Simulation summary

Task: estimate the transition-state theory on HSE06-D3(BJ)//r²SCAN+rVV10 result for the etch step (*Si)(*SiH)SiF2 + HF(g) → (*SiH)SiF3 + *SiH (HF breaking the Si-Si back bond; once the site has reacted with 1 HF) on H-covered Si(110) with one adatom bound to each topmost Si (1.25 nm² cell) (remark: r2SCAN+rVV10 missed its lab check on barriers; a higher saddle may lie on the way).
Answer: log10 of the reaction rate per free site in s⁻¹ from the gas phase at 1 Torr and 25 °C -15.8, log10 of the reaction rate per free site in s⁻¹ from the gas phase at 1 Torr and 250 °C -7.9, log10 of the reaction rate per free site in s⁻¹ from the gas phase at 1 Torr and 600 °C -3.6, log10(k/s⁻¹) for barrier crossing from the adsorbed state at 25 °C -10.2 and log10(k/s⁻¹) for barrier crossing from the adsorbed state at 250 °C -0.9

Task: estimate the transition-state theory on RPBE//r²SCAN+rVV10 result for the reaction Si2H6(g) + H* → SiH3* + SiH4(g) (exchange with a surface group; the two bonds swap partners) at a surface Ge atom next to Ge on H-terminated Si(001)-(2×1) (2.36 nm² cell) (remark: not checked against measurements).
Answer: log10 of the reaction rate per free site in s⁻¹ from the gas at 1 Torr and 400 °C -16.3, log10 of the reaction rate per free site in s⁻¹ from the gas at 1 Torr and 600 °C -11.8, log10 of the reaction rate per free site in s⁻¹ from the gas at 1 Torr and 800 °C -8.9 and log10 of the reaction rate per free site in s⁻¹ from the gas at 1 Torr and 1000 °C -6.9

Task: estimate the transition-state theory on HSE06-D3(BJ)//r²SCAN+rVV10 result for the etch step (*O)2ZrF2 + HCl(g) → (*O)ZrClF2···*OH (HCl adding across the Zr-O back bond; once the site has reacted with 1 HF; Zr in place of the reacting Si atom; the site also has a dative bond to *OH) on α-cristobalite SiO2(101) with 4.9 single silanols per nm² (1.63 nm² cell) (remark: r2SCAN+rVV10 missed its lab check on barriers).
Answer: log10 of the reaction rate per free site in s⁻¹ from the gas phase at 1 Torr and 250 °C 4.4, log10 of the reaction rate per free site in s⁻¹ from the gas phase at 1 Torr and 600 °C 3.8, log10(k/s⁻¹) for barrier crossing from the adsorbed state at 25 °C 10.0, log10(k/s⁻¹) for barrier crossing from the adsorbed state at 250 °C 11.1 and log10(k/s⁻¹) for barrier crossing from the adsorbed state at 600 °C 11.7

Q: What does transition-state theory on RPBE//r²SCAN+rVV10 give for the etch step (*Ge)2GeF2 + HF(g) → (*Ge)GeF3 + *GeH (HF breaking the Ge-Ge back bond; once the site has reacted with 1 F2) on fluorine-passivated Ge(100)-2×1 surface with one fluorine atom on each dimer atom (1.28 nm² cell) (remark: r2SCAN+rVV10 missed its lab check on barriers)?
A: The log10 of the reaction rate per free site in s⁻¹ from the gas phase at 1 Torr and 25 °C is -18.4, the log10 of the reaction rate per free site in s⁻¹ from the gas phase at 1 Torr and 250 °C is -9.0 and the log10 of the reaction rate per free site in s⁻¹ from the gas phase at 1 Torr and 600 °C is -3.9.

Task: estimate the transition-state theory on RPBE//r²SCAN+rVV10 result for the etch step (*N)3Si(NH2) + H2O(g) → (*N)3Si(OH) + NH3(g) (H2O replacing NH2) on a-Si3N4 surface at coverages of 4.3 nm⁻² for NH2 and 4.3 nm⁻² for NH (at the Si that starts bonded to N at 1.72, N at 1.75, N at 1.77 and N at 1.77 Å, whose 1.72 Å bond breaks, 1.16 nm² cell) (remark: r2SCAN+rVV10 missed its lab check on barriers; its edge-sharing tetrahedra may be unusually reactive; one patch of a glass that a learned potential made; one site of one small amorphous model; the surface is metastable, as it has a lower form).
Answer: log10 of the reaction rate per free site in s⁻¹ from the gas phase at 1 Torr and 25 °C -22.9, log10 of the reaction rate per free site in s⁻¹ from the gas phase at 1 Torr and 250 °C -12.5, log10 of the reaction rate per free site in s⁻¹ from the gas phase at 1 Torr and 600 °C -6.9, log10(k/s⁻¹) for barrier crossing from the adsorbed state at 25 °C -15.7 and log10(k/s⁻¹) for barrier crossing from the adsorbed state at 250 °C -3.9